At the r2SCAN+SOC level, RhSiTe (P21/c) (remark: The undoped crystal's own electrons and holes change the coefficient by 10 μV/K or more up to 10¹⁸ per cm³ at 600 K and up to 10¹⁹ at 900 K, and the second set's often at heavier doping and lower temperature too. Those values hang on the gap, and on giving electrons and holes the same relaxation time. r2SCAN usually makes a gap too narrow. HSE06 gives these bands a gap of 0.95 eV) shows an undoped thermopower S at 300 K with relaxation time inversely proportional to the DOS of -637 μV/K, an undoped thermopower S at 600 K with relaxation time inversely proportional to the DOS of -282 μV/K and an undoped thermopower S at 900 K with relaxation time inversely proportional to the DOS of -118 μV/K.

According to r²SCAN, Al$_{6}$Ca$_{4}$O$_{13}$ (I-43m) (600 K) has a lattice thermal conductivity of 3.3 W/m-K, a k$_{L}$ (no isotope scattering) of 3.5 W/m-K, a lattice thermal conductivity at a crystallite size of 100 nm of 2.5 W/m-K, a lattice heat diffusivity of 1.3 mm²/s, a C$_{V}$/V of 2.51 MJ/(m³ K) and a heat-capacity-weighted mean anharmonic linewidth relative to frequency (%) of 3.2.